compound  symmetry  theory  Bader partial charge averaged over Be sites [e]  Bader partial charge averaged over Se sites [e]  Bader partial charge averaged over S sites [e]
tetragonal ordered BeSe₀.₅S₀.₅  I4̄2d  r²SCAN  1.66  -1.61  -1.70